compound & functional & formation enthalpy [eV/atom] \\
\hline
orthopyroxene-type manganese metagermanate & HSEsol & -1.9 \\
CsCl-type ScCu & BEEF-vdW & -0.3 \\